Formula & Space group & Method & Result & experiment \\
\hline
H-phase AlNTi$_{2}$ & - & r2SCAN & crystallographic density D$_{x}$ 4.35 g/cm3; formation energy with respect to competing phases -41 meV atom⁻¹; cohesive energy (E$_{coh}$) 5.73 eV/atom; total DOS at the Fermi energy 0.46 per eV per atom & density 4.3 g/cm³ \\
Ge$_{2}$Mg$_{9}$S$_{8}$ & #160 & r2SCAN & crystallographic density D$_{x}$ 2.38 g/cm3; formation energy with respect to competing phases 71 meV atom⁻¹; cohesive energy (E$_{coh}$) 3.83 eV/atom & - \\
ThFeGaH2 & P63/mmc & r2SCAN & crystallographic density D$_{x}$ 9.03 g/cm3; cohesive energy (E$_{coh}$) 4.03 eV/atom; total DOS at the Fermi energy 0.463 per eV per atom & - \\
FeMg$_{3}$O$_{12}$Si$_{4}$ & #6 & r2SCAN+U & crystallographic density D$_{x}$ 4.38 g/cm3; formation energy with respect to competing phases 217 meV atom⁻¹ & - \\